## FePdSe4 [P21/c]
GGA-PBEsol results
θ_D^el: 354.1 K

## TiMoS2Te2 [P3m1]
r²SCAN+D3(BJ) results
heat of formation: -0.83 eV atom⁻¹